Calculations on the recoil ejection of SiH2F from the surface of H/Si(111) (initially one H atop each surface Si) with 3.5 × 10¹⁴ cm⁻² of added HF (center-of-mass impulse on SiH2F along the outward normal, with its Si atom 0.64 Å below the highest atom and 1 Si-Si bond to the substrate, cell area 1.15 nm², T = 0 K) with DFT (r2SCAN) (remark: this method missed its lab check on differences between elements' cohesive energies) yield an E_removal (neutral SiH2F to infinite separation, unrelaxed) of 2.99 eV. With PBEsol on r²SCAN geometries, we obtain for the recoil ejection of Hf from the surface of reconstructed m-HfO2(001), clean until 0.9 O per nm² were replaced by S (outward normal kick, Hf site with 5 Hf-O and 1 Hf-S bonds to the surface, 0.88 Å down from the uppermost atom, 1.06 nm² surface cell at 0 K) (remark: not checked against measurements) an energy required to fully detach neutral Hf without re-optimisation of any atomic positions of 23.46 eV.